Computed values

At the transition-state theory on r²SCAN+rVV10 level, the reaction [C2H3O2]* + HfCl4 → Cl* + [C2H3O2]HfCl3* at a full inhibitor layer of acetic acid (bound by AcOH → C2H3O2* + ½ H2; 7.6 per nm²), less one molecule per cell, on bare Ru(0001) slab (1.57 nm² cell, gas at 10 Pa) (remark: not checked against measurements; a higher saddle may lie on the way; the product can fall back, so it assumes a further step that takes 1 s; with estimated vibrations) shows a log10 of the net rate per site in s⁻¹ at 150 °C, ignoring competing reactions of 4.1, a log10 of the net rate per site in s⁻¹ at 250 °C, ignoring competing reactions of 3.6 and a log10 of the net rate per site in s⁻¹ at 350 °C, ignoring competing reactions of 1.1. At the ωB97X-D3(BJ) level, the gas-phase ligand-exchange reaction AlH(CH₃)₂ + SiH₂I₂ → AlH(CH₃)I + SiH₂ICH₃ shows a singlet TS entropy relative to isolated reactants (T = 298 K, p = 1 bar) of -191.9 J/(mol K) and a zero-point energy of the singlet transition state relative to the separated reactants of 9.1 kJ mol⁻¹. According to DFT (r2SCAN), Cu at an interstitial site in HfO₂ [Pca2₁] (in the lowest form on its migration path) (remark: the supercell may bias an open shell's anisotropy; not checked against measurements) has a lowest principal value of the force dipole tensor at defect charge q = +2, Fermi level at the top of the valence band (positive when it dilates the crystal) of 10.7 eV, a median eigenvalue of Pij for q = +2 and EF = Ev (positive = lattice expansion) of 11.4 eV and a highest principal component of the elastic dipole tensor, P_max (charge state +2, Fermi level at the valence band maximum, positive for expansion of the host) of 23.1 eV. At the LC-ωPBE-D3(BJ)/SMD//B3LYP-D4 level, the aqueous cleavage of the Ga-O bond of [Ga(OH)3-OSi(OH)3]⁻ (a cluster model of a silicate of Ga) by HF (3 further explicit waters, etchant at 1 mol/L, a path on which the metal first binds the new group) (remark: this method missed its lab check; in ωB97M-V/SMD it lies below a neighboring minimum, so is no barrier from that side; includes the metal's uptake of water; the metal may hold too few waters; forms with a further bridge, which can be much lower, were left out) shows a Gibbs energy ΔG of the Ga–O bond-breaking transition state TS3 at 25 °C referenced to infinitely separated reactants of 9.5 kJ mol⁻¹. According to DFT (r2SCAN), a Zn atom (bonded to 4 O; 3.80 Å from the defect) at an O vacancy (charge +2; the missing O was bonded to 2 Ga and 2 Zn; nearest metals Ga at 1.8 Å, Ga at 2.4 Å, Zn at 2.5 Å, Zn at 2.8 Å and Zn at 2.8 Å) in amorphous Ga-Zn-O with Ga:Zn = 1:1 (remark: not checked against measurements; a learned potential made the glass; includes a lasting rearrangement of the glass; without the cell's charged background, about 0.2 eV higher per unit of positive charge; with the core hole its sign may differ) has an initial-state chemical shift of the Zn 1s binding energy from its mean in the defect-free film of -0.22 eV and a Zn 1s binding energy shift in the initial-state approximation, relative to the same atom without the defect of 0.11 eV. According to PBE0-D3(BJ), the gas-phase reaction Ru(PhEt)(cod) → Ru(PhEt) + cod (PhEt: ethylbenzene, cod: 1,5-cyclooctadiene) (remark: not checked against measurements) has a bond-breaking enthalpy at 298 K of 360.5 kJ mol⁻¹ and a ΔS of reaction at T = 298 K and p = 1 bar of 232 J/(mol K). At the DFT (r2SCAN) level, an In atom (bonded to 5 O and 1 H; to 5 O without the defect; 2.02 Å from the defect) at an O vacancy holding two H (charge 0; as two H on metals; the missing O was bonded to 4 In; nearest metals In at 2.1 Å, In at 2.2 Å, In at 2.7 Å, In at 3.0 Å and In at 3.5 Å) in amorphous In-Zn-O with In:Zn = 2:1 (remark: such values missed their lab check, which had only other elements; a learned potential made the glass; the structure isn't a minimum in HSE06) shows a C_Q(¹¹⁵In) of -122 MHz and an EFG tensor asymmetry of 0.85. According to DFT (r2SCAN), a Zn atom (bonded to 4 O; 3.11 Å from the defect) at an O vacancy holding one H (charge +1; as H on metal; the missing O was bonded to 1 In and 2 Ga; nearest metals Ga at 1.9 Å, Ga at 2.1 Å, In at 2.3 Å, Zn at 2.8 Å and Zn at 3.1 Å) in InGaZnO₄ in the amorphous phase (remark: such values missed their lab check; a learned potential made the glass; includes a lasting rearrangement of the glass) has a ⁶⁷Zn quadrupole coupling C_Q (eQV_zz/h) of -25.7 MHz and an EFG tensor asymmetry of 0.67. At the ωB97M-V//ωB97X-D3(BJ) level, gaseous BiI (name: bismuth monoiodide) shows a Bi 6p character of the orbital vacated on vertical ionization of 83 %, an I 5p character of the orbital vacated on vertical ionization of 16 % and a r_rms (ionized orbital, vertical ionization) of 2.0 Å. At the ωB97M-V//ωB97X-D3(BJ) level, the formation of the SiF₂Cl⁺/Br⁻ ion pair in electron collisions with free SiF₂ClBr molecules (remark: not checked against measurements) shows a thermochemical threshold at 0 K of 9.36 eV. According to r²SCAN+rVV10, (Mg, Ta) co-doped layered hexagonal AlN with 4.17% Mg and 2.08% Ta on the cation sites, layers held flat (stress-free, one quasi-random Al45Mg2TaN48 cell) (remark: not checked against measurements) has an energy above the wurtzite phase of 184.6 meV per formula unit. According to PBEsol + Boltzmann transport with a constant mean free path, MoAl₁₂ [Im3̄] (r2SCAN structure) (remark: the same calculation in r2SCAN missed its lab check) has a 295 K Hall concentration (unsigned, from the mean Hall coefficient) of 1.28 ×10²² cm⁻³ and a Hall mobility at 295 K divided by the mean free path in nm of 2.26 cm2/V·s. According to DFT (r2SCAN), Os at the Ga position in wurtzite GaN [P6₃mc] (net spin 0 μB at charge +1 and 1 μB at charge 0) (remark: one charge would lose its carrier to a band) has a total mass-weighted distortion ΔQ (+1/0) of 3.03 amu^½ Å and a maximum atomic displacement between charge states +1 and 0 of 0.20 Å. According to rev-vdW-DF2, an antiparallel bilayer of H-MoTe2 midway between AbA BaB and AbA CbC stacking (sites lettered from the bottom, anions in capitals) (remark: not checked against measurements; sensitive to the choice of valence shells) has an energy relative to AbA BaB stacking of 41.26 meV per unit cell and a d_int (distance between the layers' facing atomic planes) of 3.621 Å. According to optB88-vdW//rev-vdW-DF2, the reaction Al(N(CH3)2)Cl2* → Al(N(CH3)2)Cl* + Cl* on Al-terminated RuAl(100) (remark: this method puts whole depositions too far uphill) has a reaction energy relative to isolated adsorbed species, without coadsorbate interactions of 0.52 eV. According to PBE0-D3(BJ) on r²SCAN+rVV10 geometries, one He atom in fluorosilicate glass (SiOF) with 7% F (modelled as Si36F8O68) (at one cell's lowest site, centred 3.17 Å from the nearest atom of the undisturbed glass, closest contact He to O 3.18 Å) (remark: not checked against measurements; the glass is a bond-switching model) has an incorporation energy relative to the isolated gas species (negative if bound) of -0.05 eV.